DFT results

formula, symmetry, case, functional, remark, result
HoFe3B2, P6/mmm, -, MACE-MPA-0 (machine-learned potential), -, lowest optical phonon at the zone centre (negative if imaginary) 140.4 cm⁻¹
α-As, -, [11̄00] axis strained uniaxially by -1%, PET-OMAD-S+D3(BJ) (machine-learned potential), doubtful: it relaxed to a cell whose proportions differ from the given one's by over 8%, lowest optical phonon at the zone centre (negative if imaginary) 141.1 cm⁻¹
Mn₂AgAl₃, P4/mmm, -, PET-OMat-S (machine-learned potential), -, lowest optical phonon at the zone centre (negative if imaginary) 66.13 cm⁻¹
KUO3, Pm-3m, -, SevenNet-l3i5 (machine-learned potential), -, lowest optical phonon at the zone centre (negative if imaginary) 94.40 cm⁻¹
Ti₃MoC₃N, R3m, -, PET-MAD-S 1.6 (machine-learned potential), -, lowest optical phonon at the zone centre (negative if imaginary) 107.8 cm⁻¹
V₄Pd, Fmmm, -, hybrid DFT (HSE06), -, lowest optical phonon at the zone centre (negative if imaginary) 30.30 cm⁻¹
MgHg₃TeSe₃, Cm, -, PET-OMAD-S (machine-learned potential), -, lowest optical phonon at the zone centre (negative if imaginary) 13.92 cm⁻¹
V₇Fe, I4/mmm, -, MACE-MPA-0 (machine-learned potential), -, lowest optical phonon at the zone centre (negative if imaginary) 164.5 cm⁻¹
RuNi2AlC, P4/mmm, -, DFT-PBEsol, -, lowest optical phonon at the zone centre (negative if imaginary) 114.1 cm⁻¹
NaLiNb₂Se₄, P3̄m1, -, DFT-PBEsol, -, lowest optical phonon at the zone centre (negative if imaginary) 44.01 cm⁻¹; mean electronic relative permittivity 12.64; long-wavelength refractive index (mean over directions) 3.555
CaInZnSi₂, I4̄m2, -, HISS, -, lowest optical phonon at the zone centre (negative if imaginary) 78.57 cm⁻¹
Co₃AgCu₃, Imm2, -, EAM (force field), -, lowest optical phonon at the zone centre (negative if imaginary) 65.19 cm⁻¹
LaGa₂, P6/mmm, -, SG4, -, lowest optical phonon at the zone centre (negative if imaginary) 66.64 cm⁻¹
Ti4NbN4, I4/m, -, DFT-PBEsol, -, lowest optical phonon at the zone centre (negative if imaginary) 203.9 cm⁻¹
IrCo2Cu2Al5, C2/m, -, MACE-MPA-0 (machine-learned potential), -, lowest optical phonon at the zone centre (negative if imaginary) 81.93 cm⁻¹
NiAgCu₆, P2/m, -, DFT-PBEsol, -, lowest optical phonon at the zone centre (negative if imaginary) 62.08 cm⁻¹
TaW₅Ti, Fmm2, -, MACE-MPA-0 (machine-learned potential), -, lowest optical phonon at the zone centre (negative if imaginary) 47.41 cm⁻¹
C5H9NSe3S, P1, -, rVV10, -, lowest optical phonon at the zone centre (negative if imaginary) 42.08 cm⁻¹
Pb₂MgZnS₄, Pmmm, -, SevenNet-0 (machine-learned potential), -, lowest optical phonon at the zone centre (negative if imaginary) -159.8 cm⁻¹
Nb₂VW, P4/mmm, -, hybrid DFT (HSE06), -, lowest optical phonon at the zone centre (negative if imaginary) 113.1 cm⁻¹
CoPd₂Cu₄, R3m, -, MACE-MPA-0 (machine-learned potential), -, lowest optical phonon at the zone centre (negative if imaginary) 46.12 cm⁻¹
Fe₂Co₅Ni, I4/mmm, -, DFT (LDA), -, lowest optical phonon at the zone centre (negative if imaginary) 132.3 cm⁻¹
Pt₂Pb₃, P3̄m1, -, hybrid DFT (HSE06), -, lowest optical phonon at the zone centre (negative if imaginary) 46.35 cm⁻¹
Sc₄SbS₃, Pmm2, -, DFT-PBEsol, -, lowest optical phonon at the zone centre (negative if imaginary) 107.6 cm⁻¹
Ti₂CrAg, P4/mmm, -, DFT-PBEsol, -, lowest optical phonon at the zone centre (negative if imaginary) 127.3 cm⁻¹
TiPd₅Si, P4/mmm, -, DFT-PBEsol, -, lowest optical phonon at the zone centre (negative if imaginary) 107.3 cm⁻¹
La₂GeBr₂, R3̄m, -, PET-OMAD-S+D3(BJ) (machine-learned potential), -, lowest optical phonon at the zone centre (negative if imaginary) 59.16 cm⁻¹
Sr3TiPbO7, I4mm, -, MACE-MPA-0+D3(BJ) (machine-learned potential), -, lowest optical phonon at the zone centre (negative if imaginary) -188.7 cm⁻¹
RaSnCl₆, R3̄, -, PET-MAD-S 1.6+D3(BJ) (machine-learned potential), -, lowest optical phonon at the zone centre (negative if imaginary) 29.19 cm⁻¹
ZrIr₂Si₂, I4/mmm, -, DFT-PBEsol, -, lowest optical phonon at the zone centre (negative if imaginary) 108.4 cm⁻¹
BaNaSeF, P4/nmm, -, SevenNet-0 (machine-learned potential), -, lowest optical phonon at the zone centre (negative if imaginary) 44.59 cm⁻¹
Al₂AgCu₄, R3m, -, EAM (force field), -, lowest optical phonon at the zone centre (negative if imaginary) 37.54 cm⁻¹